DFT results

double perovskite Ba2YbRuO6 by DFT (r2SCAN) => bulk modulus 151 GPa
tetragonal Nb5CrRu4 [P4/mmm, No. 123] by DFT (r2SCAN) => bulk modulus 233 GPa
cubic Hf2Ir6B [Fm-3m, No. 225] by DFT (r2SCAN) => bulk modulus 300 GPa
Ag2NiAlF7 weberite by r²SCAN+U => bulk modulus 88 GPa